crystal & case & theory & remark & result \\
\hline
decomposition of adsorbed Al(Me-amd)(C$_2$H$_5$) to adsorbed Al(Me-amd) and C$_2$H$_5$ fragments on the Al/Co termination of CoAl(110) & Me-amd: N,N'-dimethylacetamidinate & r2SCAN+rVV10//rev-vdW-DF2 & this method puts whole depositions too far uphill; the slab's lower magnetic state isn't used & reaction energy (each species adsorbed separately) -0.32 eV \\
amorphous Si3N4 with 4.3 F and 4.3 NH per nm² & etch step (*N)3SiF + HCl(g) → (*N)2SiClF + *NH (HCl breaking the Si-N back bond), at the Si that starts bonded to F at 1.58, N at 1.73, N at 1.77 and N at 1.80 Å, whose 1.77 Å bond breaks, 1.16 nm² cell & rev-vdW-DF2//r2SCAN+rVV10 & not checked against measurements; its edge-sharing tetrahedra may be unusually reactive; one patch of a glass that a learned potential made; one site of one small amorphous model; the surface is metastable, as it has a lower form & reaction energy (from the separated reactants to the product) 0.19 eV \\
SiClF$_3$* → SiF$_3$* + Cl* on the Si-terminated (10$\bar{1}$1) surface of hexagonal MoSi$_2$ & - & optB88-vdW//rev-vdW-DF2 & not checked against measurements & reaction energy (each species adsorbed separately) -0.76 eV \\
CH$_3$OH(a) → CH$_3$(a) + OH(a) on the Si-terminated (111) surface of TiSi$_2$ with the C54 structure & - & rev-vdW-DF2 & not checked against measurements & reaction energy (each species adsorbed separately) -1.26 eV \\
breakdown of SiH$_3$SiH$_2$ already adsorbed on nickel (111) into SiH$_3$* and SiH$_2$* & - & rev-vdW-DF2 & not checked against measurements & reaction energy (each species adsorbed separately) -1.28 eV \\
α-cristobalite SiO2(101) with 4.9 single silanols per nm² & reaction La-O-H* + Hf(NMe2)4 → La-O-Hf(NMe2)3* + HNMe2 (next cycle's ligand exchange; following O-H* + LaCp3 → O-La(C5H5)2* + CpH and then O-La(C5H5)2* + H2O → O-La(C5H5)(OH)* + CpH and then O-La(C5H5)(OH)* + H2O → O-La(OH)2* + CpH; the grafted La is bonded to two O and two OH of the surface), 1.63 nm² cell & RPBE//r2SCAN+rVV10 & not checked against measurements & reaction energy (from the separated reactants to the separated products) -0.69 eV; reaction energy (from the separated reactants to the adsorbed products, before desorption) -1.14 eV; desorption energy of the gaseous product 0.45 eV \\
clean ruthenium (0001) surface & reaction [C5H14NSi]* + AlCl3 → Cl* + [C5H14NSi]AlCl2* at a full inhibitor layer of (dimethylamino)trimethylsilane (bound by SiMe3(NMe2) → SiC5H14N* + ½ H2; 1.9 per nm²), 1.57 nm² periodic slab model & optB88-vdW//r2SCAN+rVV10 & not checked against measurements; other bonds change too & reaction energy (from the separated reactants to the adsorbed products) -1.71 eV \\
reaction MoHCp2* → MoCp2* + H* on Mo/N-terminated β-Mo2N(001) & - & RPBE//rev-vdW-DF2 & this method puts whole depositions too far uphill & reaction energy (each species adsorbed separately) -0.24 eV \\
decomposition of surface-bound CH$_3$CCH to CH$_2$CCH* and H* on Ru/Si-terminated CsCl-type RuSi (110) & - & r2SCAN+rVV10//rev-vdW-DF2 & not checked against measurements & reaction energy (each species adsorbed separately) 0.40 eV \\
CH$_3$CCHC* fragmentation step giving CH$_3$C* + CHC* on a NiSi(111) slab with an Ni/Si mixed termination & - & optB88-vdW//rev-vdW-DF2 & not checked against measurements & reaction energy (each species adsorbed separately) 0.80 eV \\
a-Al$_2$O$_3$ with a surface OH coverage of 7.2 per nm² & reaction Ru(PhEt)(Et-chd) → Ru(PhEt)* + Et-chd (Ru(PhEt)(Et-chd) = (1-ethyl-1,4-cyclohexadiene)(ethylbenzene)ruthenium), 1.11 nm² periodic slab model & HSE06-D3(BJ)//r2SCAN+rVV10 & not checked against measurements; one patch of a glass that a learned potential made; the slab has a lower form & reaction energy (from the separated reactants to the separated products) 1.56 eV \\
W(110) bearing 3.5 terrace I per nm² & etch step *WI + *I → WI2(g) (the W is an adatom, and takes I from the terrace), in-plane supercell area: 1.13 nm2 & rev-vdW-DF2//r2SCAN+rVV10 & not checked against measurements; another form of the site takes a further ligand with no barrier & reaction energy (to the adsorbed products, before desorption) 0.00 eV; reaction energy (to the adsorbed product in its lowest form found) -0.19 eV \\